At the optB88-vdW//rev-vdW-DF2 level, the H-elimination step cyclo[CH$_{2}$CH$_{2}$CH$_{2}$CH$_{2}$CH]* → cyclo[CH$_{2}$CH$_{2}$CH$_{2}$CHCH]* + H* on an Ru(0001) slab (remark: not checked against measurements) shows a reaction energy for separately adsorbed reactants and products of -0.53 eV.
At the optB88-vdW//rev-vdW-DF2 level, the reaction BH$_{3}$* + Cl* → BH$_{2}$* + HCl* on the Mo(321) surface (remark: not checked against measurements) shows a reaction energy for separately adsorbed reactants and products of 2.16 eV.
According to rev-vdW-DF2//r2SCAN+rVV10, the reaction [C4H7O2]* + HfCp(NMe2)3 → NMe2* + [C4H7O2]Hf(C5H5)(NMe2)2 (HfCp(NMe2)3 = (cyclopentadienyl)tris(dimethylamido)hafnium) at a full inhibitor layer of butanoic acid (bound by nPrCOOH + OH* → C4H7O2* + H2O; 3.4 per nm²) on amorphous SiO$_{2}$ with 4.1 OH per 100 Å² of surface (1.45 nm² periodic slab model) (remark: not checked against measurements; one patch of a glass that a learned potential made; the slab has a lower form) has a ΔE, separated reactants → adsorbed products of -1.09 eV and a ΔE, separated reactants → separated products of -0.43 eV.
At the ωB97M-V//r2SCAN+rVV10 level, the reaction butanal → butanal* (bound by its C and its O) on amorphous TiO$_{2}$ with 4.1 OH per 100 Å² of surface (1.46 nm² periodic slab model) (remark: not checked against measurements; one patch of a glass that a learned potential made) shows a ΔE, separated reactants → adsorbed products of -0.76 eV.
According to RPBE//rev-vdW-DF2, the loss of one Br atom from adsorbed Ti(NH)Br to the N/Ti-terminated TiN(100) surface, leaving Ti(NH)* and Br* (remark: this method puts whole depositions too far uphill) has a reaction energy for separately adsorbed reactants and products of 1.36 eV.
According to ωB97M-V//r2SCAN+rVV10, the reaction [C4H4N]* + HfCl4 → Cl* + [C4H4N]HfCl3 at a full inhibitor layer of pyrrole (bound by pyrrole + OH* → C4H4N* + H2O; 3.3 per nm²) on amorphous HfO$_{2}$ with 6.7 OH per 100 Å² of surface (1.19 nm² periodic slab model) (remark: not checked against measurements; one patch of a glass that a learned potential made; other bonds change too) has a ΔE, separated reactants → separated products of -0.16 eV.
According to optB88-vdW//rev-vdW-DF2, the surface reaction CCCCC(ads) → CCCC(ads) + C(ads) on Ni-terminated δ-Ni$_{2}$Si(100) (indexed with b < a < c) (remark: not checked against measurements) has a reaction energy for separately adsorbed reactants and products of 0.81 eV.
According to RPBE//rev-vdW-DF2, the loss of one H atom from adsorbed NH$_{2}$NH to the Rh(111) surface, leaving NH$_{2}$N* and H* (remark: not checked against measurements) has a reaction energy for separately adsorbed reactants and products of -0.14 eV.
According to r2SCAN+rVV10, the etch step *AlF + *F → AlF2(g) (the Al is an adatom, and takes F from the terrace) on Al(111) with 8.2 F/nm² on the terrace (in-plane supercell area: 1.10 nm2) (remark: not checked against measurements; other bonds change too; the initial surface has a lower form; the open-shell product is less sure) has a ΔE$_{r}$ for forming the separated products of 1.49 eV.
At the RPBE//rev-vdW-DF2 level, the reaction CH3CHCHC* → CH2CHCHC* + H* on Ir(111) (remark: not checked against measurements) shows a reaction energy for separately adsorbed reactants and products of -0.03 eV.
At the rev-vdW-DF2 level, the reaction H2* → 2 H* on Co/Si-terminated CoSi2(110) (remark: not checked against measurements) shows a reaction energy for separately adsorbed reactants and products of -0.13 eV.
At the RPBE//rev-vdW-DF2 level, the loss of one H atom from adsorbed WH$_{2}$ to the W(110) surface, leaving WH* and H* (remark: this method puts whole depositions too far uphill) shows a reaction energy for separately adsorbed reactants and products of 0.25 eV.
At the HSE06-D3(BJ)//r2SCAN+rVV10 level, the reaction GaCl3(g) → GaCl2* + Cl* (dissociative adsorption) at the two atoms of one dimer (bare Ge and bare Ge) on otherwise H-covered Si(001)-2×1 (2.36 nm² cell) (remark: not checked against measurements) shows a ΔE$_{rxn}$ from the separated reactants to the product, at the most favourable site found of -2.36 eV.